First-principles data

- ordered Ta₀.₅Nb₀.₅N in P6̄m2: TPSS (remark: doubtful) electronic density of states near the Fermi level (within about 0.2 eV) 0.060 states/eV per atom
- BaSrZr₂Te₆ in P6̄m2: PBEsol electronic density of states near the Fermi level (within about 0.2 eV) 0.426 states/eV per atom
- ordered Ta₀.₂₅Nb₀.₇₅C in C2/m, at 1.5 GPa: r2SCAN electronic density of states near the Fermi level (within about 0.2 eV) 0.346 states/eV per atom
- FeCoPdAu in Pmmm, on the lattice of FeCoPdNi: PBE electronic density of states near the Fermi level (within about 0.2 eV) 0.726 states/eV per atom, avg. Fermi velocity vF 3.663 10⁵ m/s, spin polarisation in the vicinity of the Fermi level -66.75 %, maximum spin magnetic moment on a single atom 2.900 μ_B